First-principles data

crystal; system; theory; W-O WBO (bond to leaving group); q_IAO(central W) [e]; q_IAO(leaving O) [e]; W-F Wiberg bond order (new bond)
the intermediate in the aqueous cleavage of the W-O bond of WO2(OH)-OWO2OH (a cluster model of WO3) by F⁻; "no further explicit waters, etchant at 1 mol/L, a path on which the metal first binds the new group; at this point: with the bond whole and a new group other than water on the metal"; ωB97M-V/SMD//B3LYP-D4; 0.78; 2.15; -0.84; 0.59